DFT results

| compound | space group | case | theory | remark | result |
|---|---|---|---|---|---|
| a-InZnO (In:Zn = 2:1) | - | Zn atom (neighbours O at 2.03, 2.07, 2.19 and 2.21 Å; H at 1.65 Å; nearest metal Zn at 3.07 Å; 1.65 Å from the defect) at two interstitial H from a split H2 (charge 0; as one H on metal and a hydroxyl; the metals nearest to either H are Zn at 1.6 Å, Zn at 2.4 Å, In at 2.5 Å, Zn at 2.6 Å and In at 2.7 Å) | r2SCAN ΔSCF | not checked against measurements; a learned potential made the glass | Zn 2p chemical shift in binding energy, referenced to the average of all Zn sites in the defect-free film 0.06 eV |
| a-InZnO (In:Zn = 1:5) | - | Zn atom (with a share of the trapped electrons; neighbours O at 1.93, 1.98 and 2.07 Å; nearest metal Zn at 2.43 Å; 1.5 Å from the defect) at an O vacancy (charge 0; the missing O was bonded to 1 In and 3 Zn; nearest metals Zn at 1.3 Å, Zn at 1.5 Å, Zn at 2.1 Å, In at 2.6 Å and In at 3.4 Å) | r2SCAN ΔSCF | not checked against measurements; a learned potential made the glass; includes a lasting rearrangement of the glass | Zn 2p chemical shift in binding energy, referenced to the average of all Zn sites in the defect-free film -0.23 eV |
| a-InZnO (In:Zn = 1:3) | - | Zn atom (with a share of the trapped electrons; neighbours O at 1.93 and 2.05 Å; nearest metal Zn at 2.37 Å; 1.65 Å from the defect) at an O vacancy with one H 3.2 Å away (charge -1; as H on metal; the missing O was bonded to 4 Zn; the metals nearest to the vacant site are Zn at 1.5 Å, Zn at 1.6 Å, Zn at 2.0 Å, Zn at 2.7 Å and Zn at 3.2 Å) | r2SCAN ΔSCF | not checked against measurements; a learned potential made the glass; it may ionize in a larger cell; metals trap two of the electrons, and in HSE06 such forms are almost never as stable as charge +1; without the cell's charged background, about 0.2 eV higher per unit of positive charge | Zn 2p chemical shift in binding energy, referenced to the average of all Zn sites in the defect-free film 0.26 eV |
| amorphous Ga-Zn oxide (Ga:Zn = 1:5) | - | Zn atom (with a share of the trapped electrons; neighbours O at 1.96, 1.98 and 2.23 Å; nearest metal Zn at 2.42 Å; 2.22 Å from the defect) at interstitial H (charge -1; as a hydroxyl; nearest metals Zn at 2.2 Å, Zn at 2.3 Å, Zn at 2.3 Å, Zn at 2.4 Å and Zn at 2.5 Å) | r2SCAN ΔSCF | not checked against measurements; a learned potential made the glass; it may ionize in a larger cell; metals trap two of the electrons, and in HSE06 such forms are almost never as stable as charge +1; without the cell's charged background, about 0.2 eV higher per unit of positive charge | Zn 2p chemical shift in binding energy, referenced to the average of all Zn sites in the defect-free film -0.09 eV |
| amorphous In-Ga-Zn oxide (In:Ga:Zn = 1:3:6) | - | Zn atom (neighbours O at 1.90, 1.91, 1.98 and 2.06 Å; nearest metal Ga at 2.87 Å; 2.47 Å from the defect) at an O vacancy (charge +2; the missing O was bonded to 1 In and 3 Zn; nearest metals Zn at 2.0 Å, Zn at 2.0 Å, In at 2.4 Å, Zn at 2.5 Å and Zn at 2.9 Å) | r2SCAN ΔSCF | not checked against measurements; a learned potential made the glass; without the cell's charged background, about 0.2 eV higher per unit of positive charge | Zn 2p chemical shift in binding energy, referenced to the average of all Zn sites in the defect-free film 0.29 eV |
| ZB GaAs | - | Sn<sub>Ga</sub>–Zn<sub>Ga</sub> pair, charge 0, atom: Zn with 4 As at 2.43 to 2.45 Å, part of the defect | HSE06 ΔSCF on r2SCAN geometries | such values missed their lab check, which had only other elements; one k-point can split like atoms by about 0.3 eV | ΔE<sub>B</sub>(Zn 2p) relative to Zn_Ga (q = -1) 0.29 eV |
| a-InGaZnO<sub>4</sub> (cooling rate 3 K/ps) | - | nearest metal to an H on metal at interstitial H (charge -1) | r2SCAN ΔSCF | not checked against measurements; a learned potential made the glass; without the cell's charged background, about 0.2 eV higher per unit of positive charge; some sites include a lasting rearrangement of the glass; most sites probably have a lower form | average Zn 2p BE shift for the 6 sites with 4 O and 1 H nearest neighbors (vs. the Zn mean in the defect-free film) -0.03 eV |
| a-SiO<sub>2</sub>-coated a-InGaZnO<sub>4</sub> (model structure 2) | - | Zn atom (bonded to 3 O at 1.89 to 1.97 Å and 1 F at 2.14 Å; bonded to the added F; 4.2 Å into the amorphous InGaZnO4 from the interface) at an O vacancy with added F (charge +1; 3.5 Å into the amorphous InGaZnO4 from the interface) in a stack | HSE06 ΔSCF | atoms' shifts narrowly missed their lab check; one small model of the interface | defect-induced shift in the Zn 2p binding energy of the same atom 0.89 eV |
| amorphous 3:2:1 indium-gallium-zinc oxide | - | Zn atom (neighbours O at 1.98, 1.99, 2.01 and 2.01 Å; nearest metal Ga at 3.29 Å; 2.78 Å from the defect) at interstitial H (charge +1; as a hydroxyl; nearest metals Ga at 2.5 Å, In at 2.7 Å, Zn at 2.8 Å, Ga at 3.1 Å and In at 3.1 Å) | LAK ΔSCF on r2SCAN geometries | not checked against measurements; a learned potential made the glass; includes a lasting rearrangement of the glass; without the cell's charged background, about 0.2 eV higher per unit of positive charge | Zn 2p chemical shift in binding energy, referenced to the average of all Zn sites in the defect-free film 0.30 eV |
| 2H-AlN | - | Si<sub>Al</sub>–Zn<sub>Al</sub> pair, charge 0, atom: Zn with 4 N at 2.00 to 2.08 Å, part of the defect | HSE06 ΔSCF on r2SCAN geometries | such values missed their lab check, which had only other elements | ΔE<sub>B</sub>(Zn 2p) relative to Zn_Al (q = -1) 0.62 eV |
| zinc-blende ZnSe | F-43m | N on Se's site next to a vacancy of Se, charge +1, atom: Zn with 1 N at 1.91 Å and 2 Se at 2.46 Å, 1.9 Å from the defect | PBEsol ΔSCF on r2SCAN geometries | such values missed their lab check, which had only other elements | Zn 2p core-level shift (CLS) referenced to the ideal bulk crystal 0.40 eV |
| a-Al<sub>2</sub>O<sub>3</sub> on a-InGaZnO<sub>4</sub> | - | Zn atom (bonded to 4 O at 1.96 to 2.02 Å; 2.5 Å from the defect's centre; 3.9 Å into the amorphous InGaZnO4 from the interface) at an O vacancy with added H (charge +3; 1.6 Å into the amorphous InGaZnO4 from the interface) in a stack | HSE06 ΔSCF | atoms' shifts narrowly missed their lab check; one small model of the interface; includes a wider rearrangement of the stack; an unsure alignment; atoms move off their sites; the passivant doesn't stay bonded at the defect | defect-induced shift in the Zn 2p binding energy of the same atom 0.94 eV |
| a-GaZnO (Ga:Zn = 1:2) | - | Zn atom (with a share of the trapped electrons; neighbours O at 1.98, 2.01 and 2.09 Å; nearest metal Ga at 2.46 Å; 1.54 Å from the defect) at an O vacancy (charge 0; the missing O was bonded to 1 Ga and 2 Zn; nearest metals Ga at 1.5 Å, Zn at 1.5 Å, Zn at 1.9 Å, Ga at 3.0 Å and Zn at 3.3 Å) | HSE06 ΔSCF on r2SCAN geometries | not checked against measurements; a learned potential made the glass | Zn 2p chemical shift in binding energy, referenced to the average of all Zn sites in the defect-free film -0.15 eV |
| sphalerite (ZnS) | - | V<sub>S</sub>, charge +2, atom: Zn with 3 S at 2.25 Å, 2.9 Å from the defect | HSE06 ΔSCF on r2SCAN geometries | such values missed their lab check, which had only other elements | Zn 2p core-level shift (CLS) referenced to the ideal bulk crystal 1.42 eV |
| a-GaZnO (Ga:Zn = 1:1) | - | Zn atom (neighbours O at 1.87, 1.95, 1.97 and 2.45 Å; nearest metal Zn at 2.74 Å; 2.5 Å from the defect) at an O vacancy (charge +2; the missing O was bonded to 4 Zn; nearest metals Zn at 2.3 Å, Zn at 2.5 Å, Zn at 2.7 Å, Zn at 2.7 Å and Ga at 3.3 Å) | HSE06 ΔSCF on r2SCAN geometries | not checked against measurements; a learned potential made the glass; without the cell's charged background, about 0.2 eV higher per unit of positive charge | Zn 2p chemical shift in binding energy, referenced to the average of all Zn sites in the defect-free film 0.68 eV |
| a-Al<sub>2</sub>O<sub>3</sub> on a-InGaZn<sub>4</sub>O<sub>7</sub> | - | added Zn atom (bonded to 4 O at 1.89 to 2.24 Å; 0.2 Å into the amorphous InGaZn4O7 from the interface) at Zn on Al's site (charge -1; 0.2 Å into the amorphous InGaZn4O7 from the interface) in a stack | HSE06 ΔSCF | atoms' shifts narrowly missed their lab check; one small model of the interface | Zn 2p binding energy shift relative to the average inside the defect-free amorphous InGaZn<sub>4</sub>O<sub>7</sub> -0.58 eV |